First-principles data

| formula | symmetry | case | theory | result |
|---|---|---|---|---|
| HfPd₅Cu₂(100) surface | I4/mmm, #139 | thickness t = 8.0 Å | r2SCAN | density of states within about 0.2 eV of the Fermi level 0.220 states/eV per atom |
| MoVSeTe₃ | C2/m, #12 | freestanding sheet, 1-layer | r²SCAN+rVV10 | density of states within about 0.2 eV of the Fermi level 0.441 states/eV per atom; spin polarisation near the Fermi level -27.76 %; largest spin moment on one atom 1.268 μB |
| V₂AuS₄(110) surface | Imm2, #44 | thickness t = 6.1 Å | rMS-RPBEl | density of states within about 0.2 eV of the Fermi level 0.253 states/eV per atom |
| BaPt₂Sb₂(110) surface | C2/m, #12 | thickness t = 14.3 Å | vdW-DF2 | density of states within about 0.2 eV of the Fermi level 0.491 states/eV per atom |